1. Sn3SiC4 (P-43m): LDA volume 13.8 Å³ per atom